Computed values

- orthorhombic Pb2ZrSnO6 in Pmm2: LDA volume 13.7 Å3/atom
- orthorhombic Ag2CuSn in Pmm2: PBE (remark: doubtful: it includes the strain energy of another functional's geometry) formation energy 0.06 eV atom⁻¹
- CuP2 in P21/c, +1.6% uniaxial strain along [010]: HSE06+D3(BJ) computed direct band gap 1.506 eV
- rhombohedral Li7SbO6 in R3, strained +1.2% in shear between [1-100] and [11-20]: HSE06@PBE computed E_gap 5.51 eV
- IrNi3Si8 in Cmmm: PBEsol formation energy -0.48 eV atom⁻¹
- tetragonal Mg2SSe in P-4m2: HSE06 computed E_gap 3.86 eV
- rhombohedral Y2Pt2AsSb in R3m: HSE06 computed E_gap 0.00 eV
- CoPt3Cu3 in Imm2, +2.25% biaxial strain in the (001) plane: PBE N(E) within ~0.2 eV of EF 1.158 states/eV per atom, spin polarization near EF -43.48 %, largest single-site spin moment (m_max) 1.821 μB
- orthorhombic CoPdNi2 in Pmm2: TPSS N(E) within ~0.2 eV of EF 1.347 states/eV per atom, avg. Fermi velocity vF 2.239 10⁵ m/s, spin polarization near EF -77.93 %, largest single-site spin moment (m_max) 1.837 μB
- monoclinic InGaAlSb3 in Cm: PET-OMat-S+D3(BJ) (machine-learned potential) (remark: without LO-TO splitting) highest-frequency Γ mode without LO–TO splitting 321 1/cm
- rhombohedral WSTe in R3m: r2SCAN+rVV10 volume 21.4 Å3/atom
- hexagonal ZnSnSeTe in P-6m2: LDA (remark: doubtful: it includes the strain energy of another functional's geometry) formation energy -0.10 eV atom⁻¹
- tetragonal KBaTi2O6 in P4/mmm, ε_biax = +2.4% in the (001) plane: SevenNet-0 (machine-learned potential) ΔE vs. the undeformed cell 11.36 meV per atom, average in-plane stress (tensile positive) 5.870 GPa
- tetragonal Sn3C2Ge in I-4m2, uniaxially strained by +0.75% along [110]: PBE (remark: doubtful) N(E) within ~0.2 eV of EF 0.115 states/eV per atom
- rhombohedral MnNiTe2 in R-3m: PBEsol formation energy 0.02 eV atom⁻¹
- Hf3ZrCN3 in Pmm2, -1% biaxial strain in the (001) plane: PET-MAD-S 1.6 (machine-learned potential) volume 11.8 Å3/atom
- BaTiSe3 in Amm2: MACE-MPA-0 (machine-learned potential) volume 26.6 Å3/atom
- tetragonal PbTi2SnO6 in P4/mmm: PBEsol cell length a 3.910 angstrom, lattice parameter c 7.819 angstrom, D_calc 7.190 g/cm³, average nearest-neighbor distance ⟨dNN⟩ 2.114 angstrom, distance from lead to the closest atom in its first coordination shell 2.765 angstrom, largest Pb–ligand distance in the first coordination shell 2.777 angstrom
- SnPt3S2Se6, nanosheet, +1.6% uniaxial strain along the shortest lattice vector: PBE ionization energy 5.56 eV
- orthorhombic Sn2SSe in Amm2: rev-vdW-DF2 largest Se–ligand distance in the first coordination shell 2.966 angstrom
- monoclinic ZnCdSn2O6 in Cm, cell parameters taken from ZnCuSn2O6: PBE average nearest-neighbor distance ⟨dNN⟩ 2.021 angstrom, mean distance d_avg of the 4 nearest atoms from the Cd site 2.188 angstrom
- tetragonal RuNi in P4/mmm: LDA volume 11.6 Å3/atom
- NbTi3O8 in C2/m, +0.75% biaxial strain in the (001) plane: PBE largest single-site spin moment (m_max) 0.170 μB, ΔE vs. the undeformed cell 1.012 meV per atom, average in-plane stress (tensile positive) 2.216 GPa
- tetragonal ThGeSe in I4/mmm: PBEsol formation energy -1.32 eV atom⁻¹